Computed values

- Ce-Ni-Rh compound Ce2NiRh3 in R-3m, no. 166: r2SCAN ρ 10.41 g/cc, energy above the lowest-energy combination of other phases 3 meV per atom, E_coh per atom 5.50 eV/atom, density of states at the Fermi energy 1.40 per eV per atom
- Gd8Al7SiO24 in P-1, (201) surface: r2SCAN (remark: perhaps lowered by a distortion) surface energy per unit area 1.45 J m⁻²
- AgCuCdSiS4 in I-4, no. 82: HSE06+D3 V/N 20.0 Å³ per atom
- Na2MgBr4 (sodium magnesium bromide) in Pbam, no. 55, (110) surface plane: r2SCAN+rVV10 adsorption energy of CO calculated with this run's functional -0.35 eV
- PbGe4O9 in P321, no. 150: r2SCAN formation energy from the elements -1.73 eV/atom
- diamond cubic Si in Fd-3m, Ga on Si's site: the study of a defect (r2SCAN, against HSE06's band edges) E_f(defect) at E_F = (E_V + E_C)/2 for the most favorable chemical potentials 0.57 eV
- HfTi5C4 (hafnium titanium carbide) in C2/m, no. 12, (11-2) surface plane: r2SCAN surface energy per unit area 1.87 J m⁻²
- (11-20)-oriented Ca3AsP2 surface in P-62m, no. 189: r2SCAN surface energy per unit area 0.80 J m⁻²
- GaHf6N3 (gallium hafnium nitride) in P2_1/m, no. 11, (30-1) surface plane: r2SCAN surface energy per unit area 1.77 J m⁻²
- Na2TlSb in Fm-3m, (111) surface: r2SCAN+rVV10 valence band maximum below the vacuum level 3.40 eV
- GeMoO4 in C2/m, no. 12: HSE06 formation energy from the elements -1.79 eV/atom
- Ti9SnO20 (titanium tin oxide) in C2/m, no. 12: evGW0 calculated bandgap 3.85 eV